Simulation summary

Crystal; Space group; Case; Theory; Remark; Result
amorphous Al2O3 with 7.2 OH per nm²; -; "reaction O-H* + MoOF4 → O-MoOF3* + HF at a full inhibitor layer of aniline (bound by aniline + OH* → C6H6N* + H2O; 4.5 per nm²), less one molecule per cell,, 1.11 nm² cell, gas at 10 Pa"; transition-state theory on optB88-vdW//r2SCAN+rVV10; "not checked against measurements; a higher saddle may lie on the way; one patch of a glass that a learned potential made; the slab has a lower form; with estimated vibrations"; log10(k/s⁻¹) from the adsorbed state at 400 °C 1.8
reaction CoCp(CO)2* → Co(cyclo[CCHCHCHCH])(CO)2* + H* on Al/Co-terminated CoAl(110); -; -; harmonic transition-state theory on RPBE//rev-vdW-DF2; "the program warned about an electronic state; it probably has a faster way to split"; "log10 of the rate constant of the forward reaction in s⁻¹ at 200 °C 8.3; log10 of the rate constant of the forward reaction in s⁻¹ at 300 °C 9.1; log10 of the rate constant of the forward reaction in s⁻¹ at 400 °C 9.6"
gaseous MoCl(NMe2)⁻; -; sextet, anion of: chloro(dimethylamido)molybdenum; ωB97M-V//ωB97X-D3(BJ); a ground state's spin is unsure; electronic energy gap (quartet minus sextet) 0.03 eV
low-density amorphous structure of InGaZnO₄ at 4.75 grams per cubic centimetre; -; "In atom (with a share of the trapped electrons; neighbours O at 2.11, 2.15, 2.20 and 2.24 Å; nearest metal Ga at 2.88 Å; 1.74 Å from the defect) at an O vacancy (charge 0; the missing O was bonded to 2 In and 1 Ga; nearest metals Ga at 1.4 Å, In at 1.7 Å, In at 2.3 Å, Ga at 3.3 Å and Zn at 3.8 Å)"; r2SCAN ΔSCF; "not checked against measurements; a learned potential made the glass"; In 3d core-level binding energy shift relative to the In average in the defect-free film -0.32 eV
Cu; Fm3̄m; adsorbed Cl* on the (100) facet, unreconstructed, with the step along [011], on the vicinal (9 -1 1) surface with terraces 11.4 Å wide, one Cl per 7.6 Å of step, with Cl at the step, bonded to 1 Cu of the step's edge; GGA-PBEsol; -; "height relative to the unrelaxed step edge 1.76 angstrom; lateral position relative to the bulk-terminated step edge (lower-terrace side positive) 1.05 angstrom; minimum Cl-Cu distance 2.11 angstrom"
isolated Se⁰–Pd⁰ atom pair; -; lowest electronic state found, relative to the separate atoms; scalar-relativistic MP2; not checked against measurements; "interatomic potential at 0.45 Å 3239.1 eV; interatomic potential at 0.5 Å 2300.2 eV; interatomic potential at 0.6 Å 1246.4 eV; interatomic potential at 0.7 Å 735.2 eV; interatomic potential at 0.8 Å 453.1 eV; interatomic potential at 0.9 Å 282.6 eV"
the reaction BCl3* → BCl2* + Cl* on Mo(111); -; -; optB88-vdW//rev-vdW-DF2; not checked against measurements; reaction energy at infinite separation of the adsorbed species -0.46 eV
hexagonal GaN; -; substitutional Ge on the N site (Ge_N), charge 0, spin 1/2, about C1 symmetry, nucleus: Ga with 4 N at 1.93 to 1.95 Å, 5.0 Å from the atom with the most spin; r2SCAN on HSE06 geometries; -; "e²qQ/h for ⁶⁹Ga -6.79 MHz; Voronoi spin population of the atom 0.007 electrons"
hydroxylated monoclinic HfO₂(1̄11) surface (2.3 terminal OH/nm², 2.3 bridging OH/nm²); -; "O atom (in C9H17HfN2O3; bonded to O and C) of the adsorbed product of the step O-Hf(C5H5)(NMe2)2* + O3 → O-Hf(C5H5)(NMe2)(NMeCH2-OOOH)* (earlier: HfCp(NMe2)3 binds at O-H and loses NMe2 as HNMe2), coverage 0.76 per nm²"; PBEsol ΔSCF on r2SCAN+rVV10 geometries; "its lab check passed, but had no case like this; the product may have lower forms; less sure, as electrons probably drifted into a level that the hole pulls down"; "O 1s binding energy (referenced to the vacuum level of the adsorbate-free surface, calibrated to one measured line) 538.72 eV; O 1s binding energy shift relative to the substrate peak 3.37 eV"
SiMeCl3 adsorbed on bare cubic TaN(100), distorted; -; coverage 0.65 per nm², intact; rev-vdW-DF2; "may include a relaxation of the slab itself; the thin slab distorts; the surface is metastable, as it has a lower form; at best metastable, as a reacted form is lower in r2SCAN+rVV10"; shortest interfacial Cl-Ta bond, adsorbate Cl to substrate Ta 2.55 angstrom
ZrO₂(1̄11) (monoclinic, clean surface); -; "O atom (in CHO2; bonded to C, and to Zr of the surface; one of 2 alike) of reacted HCOOH (split into CHO2 (on Zr) and H (on O)), coverage 0.75 per nm²"; PBEsol ΔSCF on r2SCAN+rVV10 geometries; "not checked against measurements; other products may be lower"; ΔEB(O 1s) relative to C-bonded O in HCOOH gas -1.48 eV
gas-phase dissociative ionization e⁻ + GaMe2(StBu) → GaMe(StBu) + CH3⁺ + 2 e⁻; -; -; r2SCAN-D4//ωB97X-D3(BJ); not checked against measurements; minimum energy thermochemically required for the reaction at 0 K 13.03 eV
an isolated pair of neutral F and Sr atoms; -; lowest electronic state found, classical scattering by the repulsive part of the potential, by centre-of-mass energy; scalar-relativistic CCSD(T); not checked against measurements; "diffusion cross section at 100 eV 2.78 Å²; diffusion cross section at 300 eV 1.68 Å²; diffusion cross section at 1000 eV 0.827 Å²; diffusion cross section at 3000 eV 0.369 Å²"
In₂Au₂Ba; Pnma; r2SCAN structure, axes b < a < c; LAK + Boltzmann transport with a constant mean free path; "the same calculation in r2SCAN missed its lab check; so anisotropic that a polycrystal's value can lie far from the mean"; "apparent charge-carrier density from the modulus of the mean Hall constant at 295 K 1.99 ×10²² cm⁻³; 295 K Hall mobility per nm of MFP 1.56 cm2/V·s"
H-terminated Si(110) (apart from the reaction site); -; "band of the bend of SiH bonded to three Si (mixed with the bend of SiH bonded to Ge and two Si; 2 modes per cell) at the reacting site after the step SiH2Cl2(g) → SiHCl2* + H* (at two bonded surface atoms (bare Ge and bare Ge)), 1.3 nm² cell"; GGA-PBEsol; "not checked against measurements; the product may have lower forms; rough, from few k-points"; in-plane IR intensity per cell (x + y) 450 km/mol
α-Pd₃Nb; -; -; LAK; not checked against measurements; "SF, summed over both spins 23.0 Å⁻²; average Fermi velocity 5.65 ×10⁵ m/s; DOS at EF 0.456 states/(eV atom)"
HfCp2Me2 adsorbed on β-Si3N4(0001) with 6.0 F and 6.0 NH per nm²; -; coverage 0.67 per nm², reacted: split into HfC11H13F (with F from the surface, unbound) and CH3 (on Si), 1 Hf-C bond opened; ωB97M-V//r2SCAN+rVV10; "not checked against measurements; other products may be lower"; reactive adsorption energy relative to the gas-phase molecule (negative = exothermic) -1.57 eV
Yb-doped wurtzite AlN with Yb on 16.7% of cation sites; -; stress-free, one quasi-random Al40Yb8N48 cell, lowest unconstrained path found for polarization reversal in 48 formula units; r2SCAN+rVV10; 4f levels left out; "volume per cation at the transition state 22.90 Å^3; axial ratio c/a at the transition state 1.569; computed band gap Eg (at the transition state) 3.6 eV"
α-quartz SiO₂; -; substitutional Cr on the Si site (Cr_Si), net spin 2 μB at charge 0 and 3 μB at charge -1; r²SCAN; such values missed their lab check; "Franck–Condon energy EFC in final charge state 0, from the ground-state geometry of initial charge state -1 1.49 eV; Huang-Rhys parameter for charge state 0, from the relaxed geometry of charge state -1 50; effective phonon energy ħΩ in charge state 0, along the 0/-1 configuration coordinate 25 meV; Franck–Condon energy EFC in final charge state -1, from the ground-state geometry of initial charge state 0 1.51 eV; Huang-Rhys parameter for charge state -1, from the relaxed geometry of charge state 0 46; effective phonon energy ħΩ in charge state -1, along the 0/-1 configuration coordinate 27 meV"
gaseous SnCl3(StBu)⁺; -; doublet, cation of: (tert-butanethiolato)trichlorotin; ωB97X-D3(BJ); -; "Hirshfeld charge on Sn 0.59 e; q_Hirshfeld per Cl atom -0.07 e; Hirshfeld charge on the tert-butanethiolato ligand 0.61 e; Hirshfeld Nα − Nβ for the Sn atom 0.03; Hirshfeld spin density on each chlorine atom 0.00; Hirshfeld spin population on the tert-butanethiolato ligand 0.96"
ionization of [Mn(OH)₃(H₂O)₃] in water to its conjugate base [Mn(OH)₄(H₂O)₂]⁻ and H⁺; -; -; PBE0-D3(BJ)/SMD//B3LYP-D4 with no outer waters and a literature proton hydration energy; "the same calculation in ωB97M-V/SMD missed its lab check; the method's mean absolute error on like measurements is 4.1 log units; a structure keeps a stray imaginary mode"; acid ionization constant (pK_a) at 25 °C 10.8
tetragonal PbTiO₃(001) film (space group P4mm) between two short-circuited RuO₂-terminated SrRuO₃(001) electrodes; -; 17 cation planes thick, ending in PbO, cubic perovskite SrRuO3 strained to fit the film, abrupt single-domain model, with Sr in place of all the outermost cations at its top interface, polarized away from the top interface; r2SCAN+rVV10; "the same calculation in HSE06 missed its lab check; sensitive to spin; a band edge is near the Fermi level in r2SCAN+rVV10, so carriers may spill into the film"; "electron barrier height for polarization directed away from the interface 1.68 eV; n-type SBH (polarization into the interface) 0.20 eV; Schottky barrier for holes ΦBp (P away from the contact) 0.27 eV; depth of the valence-band maximum below the electrode Fermi level (P toward the interface) 1.75 eV"
Cu₄Hf₃Si₄; Immm; r2SCAN structure, axes a < b < c; LAK; -; average Fermi velocity 4.97 ×10⁵ m/s
MgAl2O4 spinel; Fd-3m; Fe on Mg's site; r2SCAN with HSE06 band edges; "less sure for a partly filled d or f shell; the carriers may be the host's own; a charge may not be stable; the host's gap may be too narrow; this method missed its lab check"; "trap level Et − Ev (+2/+1) 0.41 eV; trap depth Ec − Et (+2/+1) 6.77 eV"
gas-phase dissociation Zr(iPr)(OMe)3⁻ → Zr(iPr)(OMe)2 + OCH3⁻; -; -; ωB97M-V//ωB97X-D3(BJ); "not checked against measurements; the ion is at best metastable"; energy change on dissociation at 0 K 3.14 eV
amorphous gallium-zinc oxide (1:1 Ga:Zn); -; "Zn atom (neighbours O at 1.89, 1.93, 1.97 and 2.03 Å; nearest metal Zn at 2.96 Å; 5.11 Å from the defect) at an O vacancy holding one H (charge 0; as H on metal; the missing O was bonded to 2 Ga and 1 Zn; nearest metals Ga at 1.9 Å, Ga at 1.9 Å, Zn at 2.0 Å, Ga at 3.6 Å and Ga at 3.6 Å)"; LAK on r2SCAN geometries; "not checked against measurements; a learned potential made the glass; it may ionize in a larger cell; the isotropic part lacks core polarization; this form is never the stable one in HSE06"; "isotropic part of the ⁶⁷Zn hyperfine interaction 14.5 MHz; ⁶⁷Zn hyperfine principal value (smallest in magnitude) 13.0 MHz; zinc-67 principal hyperfine parameter A of intermediate magnitude 13.9 MHz; principal value of A(⁶⁷Zn) with the largest magnitude 16.7 MHz"
gas-phase ion-pair dissociation e⁻ + ReI₅ → ReI₄⁺ + I⁻ + e⁻; -; -; r2SCAN-D4//ωB97X-D3(BJ); not checked against measurements; minimum energy thermochemically required for the reaction at 0 K 5.65 eV
the gas-phase insertion PtCl2(CO)2 + SiH2 → Pt(SiH2Cl)Cl(CO)2; -; -; ωB97X-D3(BJ); -; "d(Pt–Cl) of the broken bond in the product 3.71 angstrom; Pt-Cl Mayer BO (cleaved bond, product) 0.00; r_Pt–Si (new bond, product geometry) 2.35 angstrom; MBO(Pt–Si) for the new bond in the product 0.85; r_Si–Cl (new bond, product geometry) 2.08 angstrom; MBO(Si–Cl) for the new bond in the product 1.07"
scission of the Si-N bond of Si(OH)₃-NH₂ (a Si3N4 model cluster) by OH⁻ in aqueous solution; -; 3 further explicit waters, etchant at 1 mol/L, associative path; DLPNO-CCSD(T)/CBS//B3LYP-D4 plus ωB97M-V/SMD solvation; this method missed its lab check; "ΔG(separated reactants → reactant complex) at 25 °C -4.3 kJ/mol; relative Gibbs energy of TS1 (Si-O formation, 25 °C, separated reactants taken as zero) 44.3 kJ/mol; free-energy difference at 25 °C (first intermediate, an adduct, minus separated reactants) 16.2 kJ/mol; Gibbs free energy of the second transition state (H transfer) relative to the separated reactants at 25 °C 32.3 kJ/mol; ΔG of the second intermediate vs. separated reactants (adduct, 25 °C) 5.5 kJ/mol; Gibbs free energy of TS3 (H transfer) relative to the separated reactants at 25 °C 11.5 kJ/mol"
Al/Al(100), single adatom; -; -; GGA-PBEsol; the same calculation in r2SCAN+rVV10 missed its lab check on metal adatoms; E_ads (vs. isolated atom, negative = bound) -3.303 eV
reaction NiCp2(g) + SiH4(g) → NiSi(s) + 2 CpH(g) + H2(g); -; -; r2SCAN+rVV10//rev-vdW-DF2; this method missed its lab check, putting depositions too far uphill; "reaction energy (electronic) -1.69 eV; ΔG at 200 °C with each gas at 1 bar -2.18 eV; ΔG at 300 °C with each gas at 1 bar -2.30 eV; ΔG at 400 °C with each gas at 1 bar -2.42 eV"
the reaction CH2CHC(O)CHCCHC* → CH2CHCO* + CHCCHC* on Rh(111); -; -; RPBE//rev-vdW-DF2; not checked against measurements; reaction energy at infinite separation of the adsorbed species 0.11 eV